r2SCAN run on Sr2Sc2Si2O (space group I4/mmm) finished: R(450 nm) = 44 %, R(550 nm) = 37 %, R(633 nm) = 37 %, R(650 nm) = 39 %
r2SCAN+U run on Sr₂LaUO₆ (space group P2₁/c, no. 14) finished: magnetic moment per atom = 0.10 μB per atom